We ran r2SCANh on indium aluminum gallium nitride (In3Al2GaN6) (space group P31m) (remark: doubtful: it includes the strain energy of another functional's geometry) and found that its mixing enthalpy with respect to P3m1 InAlN2 and P3m1 InGaN2 is -1.892 meV/atom.